DFT results

| crystal | space group | functional | result |
|---|---|---|---|
| thallium metaniobate | P4mm, No. 99 | vdW-DF-cx | calculated direct band gap 0.80 eV |
| PbSn₂S₃ | I4/mmm, No. 139 | r2SCAN with spin-orbit coupling | signed inversion gap at the r2SCAN level (positive if normal, negative if inverted) -0.40 eV |
| Tm4IrHg3 | Cmmm | PBEsol, at 300 K with vibrations | mean atomic volume at T = 300 K from the PBEsol functional with lattice vibrations 22.43 Å^3/atom |
| BaLu₂F₈ | C2/m, No. 12 | r2SCAN | magnetic moment 0.00 μB/atom |
| HgAsO3 | P63/mcm | G0W0@r2SCAN (with r2SCAN's spin-orbit coupling added) | calculated direct QP gap (G₀W₀+SOC) 3.70 eV; calculated minimum direct gap minus fundamental gap from G0W0 with spin-orbit coupling 0.28 eV |
| kalicinite (potassium acid carbonate) | - | HSE06 | calculated direct band gap 7.20 eV |
| K2Si2O5 | P63 | r2SCAN+rVV10 | energy relative to competing phases 22 meV atom⁻¹ |
| Ba₂Rh₂Si₂Bi | I4/mmm, No. 139 | r2SCAN | density 6.77 g/cc; energy relative to competing phases 71 meV atom⁻¹; cohesive energy per atom 4.74 eV atom⁻¹; DOS at the Fermi level 0.34 per eV per atom |